[LDA (VWN)] Zr2Ti2GeSi (P4mm), +1% biaxial strain in the (001) plane: N(E) within ~0.2 eV of EF = 0.907 states/eV per atom
[DFT-HSE06] AlPd2La (R-3m, No. 166): calculated band gap = 0.00 eV
[DFT-r2SCAN] MgBe2ZnS4 (P-42m), -1% biaxial strain in the (001) plane: mean atomic volume = 17.4 Å3/atom
[SevenNet-l3i5 (machine-learned potential)] ZnMg4Se5 (I-4m2, No. 119): mean atomic volume = 26.4 Å3/atom
[DFT-HSE06] In2Ni6N (Fm-3m, No. 225): isotropic aggregate VP = 5.071 km s⁻¹, isotropic aggregate VS = 2.458 km s⁻¹, Debye temperature (elastic) = 360.2 K
[HSE06+D3(BJ)] HgVBr4 (C2/m, No. 12) (remark: not the ground state): enthalpy of formation = -1.17 eV/atom
[r2SCAN+D3(BJ)] GaS (P63/mmc), started as NiAs type: density = 4.781 g/cm³, average nearest-neighbour interatomic distance = 2.611 Å, lattice parameter along the a axis = 3.562 Å, unit cell dimension c = 6.434 Å, d_min(Ga–any atom) = 2.611 Å [experimental value: GaS (hexagonal, P63/mmc): density 3.75 g/cm³]
[DFT-PBEsol] rock-salt YN (Fm-3m, No. 225), -1.5% uniaxial strain along [001]: E_strain = 3.505 meV per atom, uniaxial stress (tension positive) = -5.192 GPa